First-principles data

reaction Rh(acac)2* → Rh(CH3C(O)CC(CH3)O)(acac)* + H* on Al/Rh-terminated RhAl(110), acac: acetylacetonate
functional: harmonic transition-state theory on RPBE//rev-vdW-DF2
remark: the barrier may be far too high, as the path may not begin at the reactant's lowest pose
base-10 logarithm of the forward reaction rate constant in s⁻¹ at 200 °C: 12.2
base-10 logarithm of the forward reaction rate constant in s⁻¹ at 300 °C: 12.6
base-10 logarithm of the forward reaction rate constant in s⁻¹ at 400 °C: 13.0
log10 of the site-normalized backward rate constant in s⁻¹ at unit coverages, 300 °C: 0.9